r2SCAN+rVV10 gives AlAu₆P₃ [P1̄] an enthalpy of formation of -0.03 eV atom⁻¹. r2SCAN, from the elastic constants predicts that BiHfO₆Ta [Pna2₁] has a longitudinal sound velocity v_l (polycrystalline average) of 4.84 km/s, a v_t (polycrystal) of 2.82 km/s and a Debye temperature θ_D calculated from elastic constants of 392 K. r2SCAN+rVV10 gives Al₂Be₉C₇Si [R3m] a density of 2.71 g/cm^3, an energy relative to competing phases of 44 meV/atom and a cohesive energy of 5.57 eV atom⁻¹. r2SCAN predicts that Nb₂O₅Ta [R3̄] has an energy relative to competing phases of 17 meV/atom and a cohesive energy of 7.09 eV atom⁻¹. r2SCAN+U gives O₂SrTi [C2/m] a density of 4.72 g/cm^3, an energy relative to competing phases of 83 meV/atom and a Fermi-level density of states of 0.10 per eV per atom. r2SCAN gives N₃Zn₅ [P3̄m1] a density of 5.82 g/cm^3 and an energy relative to competing phases of 22 meV/atom. r2SCAN+U predicts that CoMnO₅Y [P2₁/c] has an enthalpy of formation of -2.29 eV atom⁻¹. r2SCAN predicts that Sr5GeP2 [P63/mmc] has an enthalpy of formation of -0.82 eV atom⁻¹. r2SCAN gives BCuSSe [I2₁2₁2₁] an atomic volume of 15.4 Å^3/atom. r2SCAN+U+rVV10 gives F₂SeW [P31m] a density of 6.96 g/cm^3 and an energy relative to competing phases of 49 meV/atom. r2SCAN+U predicts that FeLu₄O₁₀Sb [Pm] has a maximum atomic magnetic moment μ_max of 3.84 μ_B and a min(E_non-FM) − E_FM of -125 meV per magnetic atom. r2SCAN+rVV10 predicts that RhVS4 [Pca21] has an atomic volume of 16.5 Å^3/atom.